Calculated properties

Task: estimate the B2GP-PLYP-D3(BJ)//ωB97X-D3(BJ) result for H atom elimination from InH3(PH3) upon gas-phase electron capture to leave the InH2(PH3)⁻ anion (remark: not checked against measurements).
Answer: 0 K thermochemical threshold energy 1.88 eV

Task: estimate the r²SCAN result for B on Ga's site next to interstitial Li in wurtzite GaN [P63mc] (in its lowest form at each charge) (remark: not checked against measurements).
Answer: lowest principal value of the force dipole tensor at defect charge q = +1, Fermi level at the top of the valence band (positive when it dilates the crystal) -12.3 eV, elastic dipole tensor, middle principal component, q = +1, EF at VBM, positive if the defect expands the lattice -8.0 eV and largest principal elastic dipole component, q = +1, Fermi level referenced to and set at the VBM (positive sign for lattice dilation) -7.7 eV

Task: estimate the rev-vdW-DF2//r2SCAN+rVV10 result for α-Al2O3(0001) following HBr adsorption on the bare surface to θ = 0.7 nm⁻² (1.37 nm² surface cell).
Answer: shift of the vacuum level from the unmodified surface, relative to the potential deep in the slab 0.66 eV

Q: What does PBEsol ΔSCF on r2SCAN+rVV10 geometries give for a surface N atom (bonded to H and 2 Si; 0.4 Å below the adsorbate-free surface's top heavy atom) beside reacted SiMe3(NMe2) (split into C4H11NSi (on N and Si), H (on N) and CH3 (on Si)) on clean β-Si3N4(0001) surface (surface concentration Γ = 0.67 nm⁻²) (remark: its lab check passed, but had no case like this; the surface is metastable, as it has a lower form; other products may be lower)?
A: The nitrogen 1s ionisation energy referred to the adsorbate-free surface's vacuum level after calibration against a single measured line is 403.84 eV and the N 1s binding energy shift relative to the substrate peak is 1.03 eV.

Task: estimate the HSE06 ΔSCF on r2SCAN+rVV10 geometries result for a surface C atom (bonded to 4 C; 0.8 Å below the surface's top heavy atom; one of 16 alike) of diamond(100)-(2×1), with one H on each dimer atom.
Answer: C 1s core ionization energy (vacuum-level reference, calibrated using one measured peak) 288.38 eV and C 1s binding energy shift relative to the substrate peak 0.05 eV

Task: estimate the ωB97M-V/SMD//B3LYP-D4 result for the fourth transition state in the aqueous cleavage of the Si-O bond of SiF3-OSi(OH)2F (a cluster model of SiO2) by HF (3 further explicit waters, etchant at 1 mol/L, associative path; at this point: Si-O breaks).
Answer: intrinsic atomic orbital (IAO) charge on the Si center 2.08 e and IAO charge on the leaving O -0.90 e

Task: estimate the GGA-PBEsol result for monoclinic (P21/c) HfO2 with Y on 12.5% of the cation sites and compensating vacancies on 3.12% of the O sites, with the dopants clustered on neighbouring sites (stress-free, Hf28Y4O62 cell) (remark: not checked against measurements).
Answer: minimum pseudocubic lattice parameter 5.152 Å, intermediate pseudocubic lattice parameter 5.190 Å and largest pseudocubic lattice parameter 5.308 Å

Task: estimate the ωB97M-V/SMD//B3LYP-D4 result for Si–Si cleavage through H3PO4-assisted water attack on Si(OH)3-SiH3 (a molecular model of silicon) in aqueous solution (3 extra explicit H2O, [etchant] = 1 M, associative pathway) (remark: this method missed its lab check).
Answer: gas-phase electronic contribution to ΔG‡ at 25 °C 14.8 kJ/mol, solvation contribution to the Gibbs free energy of activation (implicit solvent, 25 °C) 31.8 kJ/mol, vibrational zero-point term in the activation Gibbs energy at T = 25 °C 1.9 kJ/mol, ΔH‡_thermal (25 °C, excl. ZPE) -0.3 kJ/mol and −TΔS contribution to ΔG‡ at 25 °C 52.8 kJ/mol